Computed values

GGA-PBEsol gives Al4 B1 N1 Sb4 (R3m) a theoretical band gap Eg of 0.00 eV.